[r2SCAN on r2SCAN+rVV10 geometries] clean (110) surface of GaAs, surface As atom (bonded to 3 Ga, and to Si of the adsorbate; 0.4 Å below the adsorbate-free surface's top heavy atom) beside reacted SiH2I2 (split into H2ISi (on As) and I (on Ga)), adsorbate coverage of 0.74 per nm² (remark: other products may be lower): Bader charge of As (ground state) = -0.85 e, Bader charge of As (with the core hole, counting its charge) = -0.95 e
[r2SCAN] cubic CdTe, In substituting for Cd paired with As substituting for Te, charge 0, atom: As with 1 In at 2.59 Å and 3 Cd at 2.62 to 2.63 Å, part of the defect: Bader charge of As (ground state) = -0.70 e